DFT results

crystal; case; method; result
gaseous ReO(NMe2)⁻; doublet, anion of: (dimethylamido)oxorhenium; ωB97X-D3(BJ); "Re–O separation 1.705 Å; Re–N separation 1.959 Å; N–Re–O angle 148 deg"
gaseous ReO2F⁻; doublet, anion of: fluorodioxorhenium; ωB97X-D3(BJ); "Re–O distance (center to ligand) 1.715 Å; Re–F separation 1.925 Å; F–Re–O angle 118 deg; O–Re–O valence angle 124 deg"
gaseous Re(O)H⁻; quartet, anion of: hydridooxorhenium; ωB97X-D3(BJ); "Re–O separation 1.730 Å; Re–H separation 1.712 Å; H–Re–O angle 123 deg"
gaseous ReOF5; name: pentafluorooxorhenium; ωB97X-D3(BJ); "Re–O separation 1.665 Å; shortest distance from the central rhenium atom to a ligand fluorine atom 1.828 Å; center-to-ligand d_max(Re–F) 1.881 Å; narrowest F–Re–F angle 85 deg; ∠(F–Re–F)_max 171 deg; smallest angle between Re–F and Re–O bonds at the same Re atom 94 deg"